{"formula": "Si(111), with one H on each top Si atom", "case": "etch step (*Si)SiF3 → *SiF + SiF2(g) (SiF2 leaving; once the site has reacted with 2 HF), 1.15 nm² cell", "xc": "r2SCAN+rVV10", "zero-point correction to the activation barrier [eV]": -0.06, "zero-point contribution to ΔE_rxn to the separated products [eV]": -0.09}
{"formula": "2×1 reconstruction of the clean Ge(001) surface", "case": "reaction PH3(g) → PH2* + H* (dissociative adsorption) at the two atoms of one dimer (bare Ge and bare Ge), A = 2.56 nm² per surface cell", "xc": "r2SCAN+rVV10", "ZPE(TS) − ZPE(adsorbed state) [eV]": -0.11, "zero-point vibrational contribution to the energy of the activated complex, relative to the separated reactants [eV]": -0.02, "ΔZPE_ads before reaction [eV]": 0.08, "zero-point energy correction to the reaction energy from the separated reactants to the product [eV]": 0.04}
{"formula": "amorphous SiO2 with 4.1 × 10¹⁴ Si-CH3 groups/cm²", "case": "etch step (*O)2Si(CH3)2 + HF(g) + HF(g) → (*O)SiF(CH3)2 + *OH + HF(g) (HF breaking the Si-O back bond, with a second HF as the proton's relay), Si site with initial bond lengths Si-O 1.64, 1.65 Å and Si-C 1.84, 1.85 Å, breaking the 1.65 Å bond, 1.45 nm² cell", "xc": "r2SCAN+rVV10", "remark": "one patch of a glass that a learned potential made; one site of one small amorphous model", "zero-point vibrational energy (ZPVE) correction to the barrier height from the adsorbed state [eV]": 0.03, "zero-point energy difference, transition state minus isolated reactants [eV]": 0.19, "zero-point energy correction to the co-adsorption energy of the two reactant molecules [eV]": 0.16}
{"formula": "β-Si3N4(0001) with mixed NH2 (6.0 per nm²) and NH (6.0 per nm²) termination", "case": "reaction N-H* + Si(OEt)4 → N-Si(OEt)3* + EtOH (first ligand exchange), A = 1.50 nm² per surface cell", "xc": "r2SCAN+rVV10", "ZPE(TS) − ZPE(adsorbed state) [eV]": -0.10, "zero-point vibrational contribution to the energy of the activated complex, relative to the separated reactants [eV]": -0.09, "ΔZPE_ads before reaction [eV]": 0.00, "zero-point vibrational energy (ZPVE) correction to the reaction energy between separated reactants and separated products [eV]": -0.02}
{"formula": "bixbyite In2O3(111) with a bridging hydroxyl coverage of 3.4 OH/nm²", "case": "reaction O-H* + Hf(NEtMe)4 → O-Hf(NEtMe)3* + HNEtMe (first ligand exchange), A = 1.78 nm² per surface cell", "xc": "r2SCAN+rVV10", "ZPE(TS) − ZPE(adsorbed state) [eV]": -0.09, "zero-point vibrational contribution to the energy of the activated complex, relative to the separated reactants [eV]": -0.06, "ΔZPE_ads before reaction [eV]": 0.03, "zero-point vibrational energy (ZPVE) correction to the reaction energy between separated reactants and separated products [eV]": 0.05}
{"formula": "otherwise bare Si(001)-2×1 surface with a full top layer of Ge atoms", "case": "reaction Bi (adatom) + Ge (top layer) → Bi (top layer) + Ge (adatom) (an adatom's exchange into the top layer), A = 2.36 nm² per surface cell", "xc": "r2SCAN+rVV10", "zero-point correction to the activation barrier [eV]": -0.02, "change in the calculated reaction energy on including ZPE [eV]": 0.00}
{"formula": "Si(001)-(2×1) with all other surface sites capped by H", "case": "reaction SiH2Cl* + H* → SiH2* + HCl(g) (elimination from an adsorbed fragment; the group's Cl leaves with the other site's H, and its Si atom bonds to that site) at neighbouring atoms of two dimers in one row (Ge-SiH2Cl and Ge-H), A = 2.36 nm² per surface cell", "xc": "r2SCAN+rVV10", "zero-point correction to the activation barrier, from the start of the path [eV]": -0.11, "ZPE(separated products) − ZPE(initial state) [eV]": -0.07}